Simulation summary

According to optB88-vdW//rev-vdW-DF2, adsorbed Ti(C2H5)F3 + adsorbed H → adsorbed TiF3 + adsorbed C2H6 on Al-terminated Al3Ti(110) (remark: the same calculation in rev-vdW-DF2 missed its lab check) has an activation barrier with respect to the separately adsorbed reactants of 0.75 eV.
According to PBEsol with a finer k-mesh on r²SCAN+rVV10 geometries, a tetragonal P4mm PbTiO3(001) ferroelectric capacitor with Pt(001) electrodes under short-circuit boundary conditions (17 cation planes thick, ending in PbO, fcc Pt strained to fit the film, abrupt single-domain model) (remark: the same calculation in HSE06 missed its lab check) has a φBn at the interface where P points from the electrode into the film of 1.14 eV, an electron barrier height for polarization directed toward the interface of 0.75 eV, a Schottky barrier for holes ΦBp (P away from the contact) of 0.56 eV and a p-type SBH (polarization into the interface) of 0.95 eV.
According to ωB97M-V/C-PCM//B3LYP-D4, the aqueous cleavage of the Sc-O bond of Sc(OH)2(H2O)-OSc(OH)2(H2O) (a cluster model of Sc2O3) by H2O2 (keeping its O-O bond) (3 further explicit waters, etchant at 1 mol/L, a path on which the metal first binds the new group) (remark: this method missed its lab check; the metal has fewer neighbors than in many solids, so may react far more easily than its film; the metal may hold too few waters; ωB97M-V's barriers on metals are below measured ones; forms with a further bridge, which can be much lower, were left out) has a maximum Gibbs energy rise from the reactants or any minimum to a later transition state at 25 °C of 45.1 kJ mol⁻¹ and a lg(k/s⁻¹) per bond from Eyring theory at 25 °C and c(etchant) = 1 mol/L of 4.9.
At the transition-state theory on r²SCAN+rVV10 level, the reaction Si-H + HF → Si-F + H2 of one molecule with one Si-H bond in hydrogenated amorphous silicon, with 10% H (modelled as H12Si108) (at one 1.5 Å bond picked for a low product, with the attacked Si bonded to 1 H and 3 Si, and the leaving H to 1 Si) (remark: not checked against measurements; a learned potential made the glass; may be several orders of magnitude too high; no tunnelling or back reaction) shows a log10 of the reaction rate constant k in s⁻¹ at 25 °C, starting from the molecular precursor state beside the bond of -10.7.
According to PBE0-D3(BJ)//ωB97X-D3(BJ), the polar dissociation of an isolated SbO(OH) molecule to Sb(OH)⁺ and O⁻ by electron impact (remark: not checked against measurements) has a thermochemical threshold Eth(0 K) of 11.26 eV.
At the r²SCAN+rVV10 level, the reaction O-Zr(NMe2)3* + H → O-Zr(NMe2)2* + HNMe2 (ligand's removal by a hydrogen atom; following O-H* + Zr(NMe2)4 → O-Zr(NMe2)3* + HNMe2; the grafted Zr is bonded to one O and one OH of the surface) on SiO2(101) surface (α-cristobalite) bearing 4.9 OH/nm² as single silanols (1.63 nm² cell) shows a ZPE correction to the transition state energy, referenced to the separated reactants of 0.14 eV.
According to LDA, wurtzite Ga0.75Sc0.25N with 2.08% Y on the cation sublattice (stress-free, one quasi-random Ga35Sc12YN48 cell) (remark: not checked against measurements) has a cell parameter a of 3.251 angstrom and a c of 5.157 angstrom.
At the transition-state theory on r²SCAN+rVV10 level, the etch step *ZnBr + HBr(g) → *ZnBr-Br + H (on 1 O) (HBr splitting its H-Br bond; once the site has reacted with 1 HBr) on bare amorphous InGaZnO4 (at a site with one Zn that starts bonded to O at 1.95, O at 2.03, O at 2.04 and Br at 2.41 Å, 1.16 nm² cell) (remark: not checked against measurements; a barrierless path may exist; one patch of a glass that a learned potential made) shows a log10 of the elementary-step rate per free surface site in s⁻¹ from the gas at p = 1 Torr and T = 600 °C of 4.3.